Computed values

crystal  symmetry  system  method  remark  result  observed
In (indium metal)  Fm-3m, cubic  (001) face, film 9.2 angstroms in thickness  r²SCAN+D4  -  vacuum work function 4.11 eV  In (I4/mmm): work function = 4.2 eV (clean surface in vacuum)
HfTiGe2Si2  F222, orthorhombic  -  PET-MAD-S 1.6 (machine-learned potential)  -  formation energy per atom -0.42 eV per atom  -
CsCl-type TiZn  -  neutral Zn vacancy, supercell of 32 atoms  DFT-PBEsol  -  average outward breathing displacement of the defect's nearest neighbours -0.132 Å; largest displacement magnitude among host-lattice atoms 0.132 Å  -
Nb2Si3C5  Cm, monoclinic  -  DFT-r2SCAN  -  electronic density of states near the Fermi level (within about 0.4 eV) 0.471 states/eV per atom  -
GeSi3C3Sn  P3m1, trigonal  neutral Si vacancy (site 1 of 3), 32-atom supercell, elemental reference states  DFT-PBEsol  doubtful: it includes the strain energy of another functional's geometry  ΔE_f 3.98 eV  -
PbFCl-type BaFCl(100)  -  film 4.4 angstroms in thickness  vdW-DF-cx  -  VBM depth below vacuum 7.26 eV  -
Heusler Co2MnSi(110)  Fm-3m, cubic  film 3.9 angstroms in thickness  DFT-PBE  doubtful: it includes the strain energy of another functional's geometry  γ_surf 2.32 J m-2  -
WMoS2Se2  P3m1, trigonal  Bi at the W position, site fraction 1/4  PBE+rVV10L  -  calculated electronic gap between occupied and empty levels 0.000 eV  -